We ran r²SCAN on a substitutional Zn impurity at the Al site paired with a substitutional Hf impurity at the Al site ($\mathrm{Zn_{Al}}$–$\mathrm{Hf_{Al}}$) in w-aluminum nitride (charge state 0) (remark: such values missed their lab check) and found that its N 1s E$_B$(defective) − E$_B$(pristine) in the initial-state picture for an atom 1.3 Å from the defect centre is 0.09 eV, its N 1s E$_B$(defective) − E$_B$(pristine) in the initial-state picture for an atom 2.2 Å from the defect centre is 0.20 eV, its initial-state E$_B$(defective) − E$_B$(pristine) for N 1s, averaged over 2 atoms 2.5 Å from the defect center is -0.41 eV, its initial-state E$_B$(defective) − E$_B$(pristine) for N 1s, averaged over 2 atoms 3.2 Å from the defect center is 0.34 eV, its N 1s E$_B$(defective) − E$_B$(pristine) in the initial-state picture for an atom 3.4 Å from the defect centre is -0.40 eV and its N 1s E$_B$(defective) − E$_B$(pristine) in the initial-state picture for an atom 4.4 Å from the defect centre is 0.49 eV.

When a substitutional O impurity at the N site paired with B on the N site ($\mathrm{O_{N}}$–$\mathrm{B_{N}}$) in hexagonal boron nitride (using measured cell parameters, net charge +1) is calculated with r²SCAN (remark: such values missed their lab check), the initial-state N 1s core-level binding-energy shift relative to the perfect crystal (single atom 2.2 Å from the defect center, lower value of the 2 inequivalent sites at that distance) is 1.19 eV, the initial-state N 1s core-level binding energy shift relative to the pristine crystal for an atom 2.2 Å from the defect center (higher value of 2 inequivalent site types at that distance) is 1.30 eV, the initial-state N 1s core-level binding-energy shift relative to the perfect crystal (single atom 3.3 Å from the defect center, lower value of the 2 inequivalent sites at that distance) is 1.28 eV, the initial-state N 1s core-level binding energy shift relative to the pristine crystal for an atom 3.3 Å from the defect center (higher value of 2 inequivalent site types at that distance) is 1.34 eV, the initial-state E$_B$(defective) − E$_B$(pristine) for N 1s, averaged over 2 atoms 3.4 Å from the defect center is 0.63 eV and the N 1s E$_B$(defective) − E$_B$(pristine) in the initial-state picture for an atom 3.7 Å from the defect centre is 1.22 eV.

When a substitutional Hf impurity at the Si site paired with a substitutional Ge impurity at the Si site ($\mathrm{Hf_{Si}}$–$\mathrm{Ge_{Si}}$) in β-silicon nitride (charge state -2) is calculated with r²SCAN (remark: such values missed their lab check), the N 1s E$_B$(defective) − E$_B$(pristine) in the initial-state picture for an atom 3.0 Å from the defect centre is -1.73 eV, the initial-state N 1s core-level binding-energy shift relative to the perfect crystal (single atom 3.4 Å from the defect center, lower value of the 2 inequivalent sites at that distance) is -2.73 eV, the initial-state N 1s core-level binding energy shift relative to the pristine crystal for an atom 3.4 Å from the defect center (higher value of 2 inequivalent site types at that distance) is -0.35 eV, the N 1s E$_B$(defective) − E$_B$(pristine) in the initial-state picture for an atom 3.6 Å from the defect centre is -0.89 eV, the Si 2p E$_B$(defective) − E$_B$(pristine) in the initial-state picture for an atom 3.8 Å from the defect centre is -1.09 eV and the Si 2p E$_B$(defective) − E$_B$(pristine) in the initial-state picture for an atom 3.9 Å from the defect centre is -0.92 eV.